Computed values

Crystal; Case; Functional; Remark; Result
the intermediate in the aqueous cleavage of the Ge-Ge bond of Ge(GeH3)3-GeH3 (a cluster model of germanium) by F⁻; "3 further explicit waters, etchant at 1 mol/L, direct path with no adduct; at this point: with the bond broken and a new group on the center"; B3LYP-D4/C-PCM; -; "d(Ge–Ge) for the bond to the leaving group 3.678 Å; Ge–F bond distance (new bond) 1.909 Å; angle of the new bond relative to the bond to the leaving group 168 °"
intermediate in the aqueous cleavage of the Ge-Ge bond of GeF3-GeH3 (a cluster model of germanium) by OH⁻; "3 further explicit waters, etchant at 1 mol/L, associative path; at this point: adduct"; B3LYP-D4/C-PCM; -; "d(Ge–Ge) for the bond to the leaving group 2.436 Å; Ge–O bond distance (new bond) 1.817 Å; angle of the new bond relative to the bond to the leaving group 128 °"
first intermediate in the aqueous cleavage of the Ge-Ge bond of GeH(GeH3)(OH)-GeH3 (a cluster model of germanium) by OH⁻; "3 further explicit waters, etchant at 1 mol/L, associative path; at this point: adduct"; B3LYP-D4/C-PCM; -; d(Ge–Ge) for the bond to the leaving group 2.443 Å
first transition state in the aqueous cleavage of the Ge-Ge bond of Ge(GeH3)(OH)2-GeH3 (a cluster model of germanium) by HF; "3 further explicit waters, etchant at 1 mol/L, associative path; at this point: Ge-F forms and 2 H transfers"; B3LYP-D4/C-PCM; -; "d(Ge–Ge) for the bond to the leaving group 2.438 Å; imaginary frequency (absolute value) 576 cm-1; Ge-F distance (forming bond) 2.579 Å; angle between the incoming and leaving groups at the reaction center 76 °"
gaseous Ge2⁻; doublet, anion of: digermanium; ωB97X-D3(BJ); -; R_Ge–Ge 2.250 Å
second intermediate in the aqueous cleavage of the Ge-Ge bond of Ge(GeH3)(OH)2-GeH3 (a cluster model of germanium) by H3PO4; "3 further explicit waters, etchant at 1 mol/L, associative path; at this point: with the bond broken and a new group on the center"; B3LYP-D4/C-PCM; -; d(Ge–Ge) for the bond to the leaving group 4.969 Å
first intermediate in the aqueous cleavage of the Ge-Ge bond of GeH2(GeH3)-GeH3 (a cluster model of germanium) by HF2⁻ with NH4⁺; "3 further explicit waters, etchant at 1 mol/L, its parts already together, direct path with no adduct; at this point: with the bond broken and a new group on the center"; B3LYP-D4/C-PCM; -; "d(Ge–Ge) for the bond to the leaving group 3.562 Å; Ge–F bond distance (new bond) 1.898 Å; angle of the new bond relative to the bond to the leaving group 162 °"
third transition state in the aqueous cleavage of the Ge-Ge bond of Ge(SiH3)2(OH)-GeH3 (a cluster model of SiGe) by water; "3 further explicit waters, in pure water, associative path; at this point: H transfer"; B3LYP-D4/C-PCM; -; "d(Ge–Ge) for the bond to the leaving group 4.237 Å; imaginary frequency (absolute value) 488 cm-1"
the first intermediate in the aqueous cleavage of the Ge-Ge bond of Ge(GeH3)(OH)2-GeH3 (a cluster model of germanium) by water (helped by F⁻); "3 further explicit waters, etchant at 1 mol/L, direct path with no adduct; at this point: with the bond broken and a new group on the center"; B3LYP-D4/C-PCM; -; d(Ge–Ge) for the bond to the leaving group 4.149 Å
third intermediate in the aqueous oxidation of the Ge-Ge bond of GeF3-GeH3 (a cluster model of germanium) by HO2⁻; "3 further explicit waters, etchant at 1 mol/L, multistep oxidation; at this point: adduct"; B3LYP-D4/C-PCM; -; "d(Ge–Ge) for the bond to the leaving group 2.433 Å; Ge–O bond distance (new bond) 1.810 Å; angle of the new bond relative to the bond to the leaving group 125 °"
second transition state in the aqueous oxidation of the Ge-Ge bond of Ge(GeH3)F2-GeH3 (a cluster model of germanium) by peracetic acid; "3 further explicit waters, etchant at 1 mol/L, multistep oxidation; at this point: Ge-O forms, Ge-Ge breaks and O-O breaks"; B3LYP-D4/C-PCM; -; "d(Ge–Ge) for the bond to the leaving group 2.570 Å; imaginary frequency (absolute value) 479 cm-1"
second transition state in the aqueous oxidation of the Ge-Ge bond of GeF3-GeH3 (a cluster model of germanium) by H2O2; "3 further explicit waters, etchant at 1 mol/L, multistep oxidation; at this point: Ge-O forms and 2 H transfers"; B3LYP-D4/C-PCM; the vibrations don't confirm a saddle; "d(Ge–Ge) for the bond to the leaving group 5.005 Å; imaginary frequency (absolute value) 8 cm-1"
third transition state in the aqueous cleavage of the Ge-Ge bond of Ge(GeH3)3-GeH3 (a cluster model of germanium) by water; "3 further explicit waters, in pure water, direct path with no adduct; at this point: H transfer"; B3LYP-D4/C-PCM; -; "d(Ge–Ge) for the bond to the leaving group 4.283 Å; imaginary frequency (absolute value) 783 cm-1"
intermediate in the aqueous oxidation of the Ge-Ge bond of GeH(GeH3)(OH)-GeH3 (a cluster model of germanium) by H2O2; "3 further explicit waters, etchant at 1 mol/L, multistep oxidation; at this point: adduct"; B3LYP-D4/C-PCM; -; d(Ge–Ge) for the bond to the leaving group 2.439 Å
the first intermediate in the aqueous cleavage of the Ge-Ge bond of GeHF2-GeH3 (a cluster model of germanium) by HF; "3 further explicit waters, etchant at 1 mol/L, associative path; at this point: adduct"; B3LYP-D4/C-PCM; -; d(Ge–Ge) for the bond to the leaving group 2.435 Å
first transition state in the aqueous oxidation of the Ge-Ge bond of Ge(OH)3-GeH3 (a cluster model of germanium) by HO2⁻; "3 further explicit waters, etchant at 1 mol/L, multistep oxidation; at this point: Ge-O forms"; B3LYP-D4/C-PCM; -; "d(Ge–Ge) for the bond to the leaving group 2.434 Å; imaginary frequency (absolute value) 61 cm-1; Ge-O distance (forming bond) 2.788 Å; angle between the incoming and leaving groups at the reaction center 81 °"